Simulation summary

LDA run on Ni₉Ge₂As (P4/mmm, no. 123), Bi substitutional on Ge, 1 out of 8 (remark: doubtful: it includes the strain energy of another functional's geometry) finished: substitution energy E_sub = 2.54 eV
r2SCAN run on Ti₅Se₄ (I4/m, no. 87), Ce substitutional on Ti (12-fold site), 1 out of 15 (remark: doubtful: it includes the strain energy of another functional's geometry) finished: substitution energy E_sub = 1.56 eV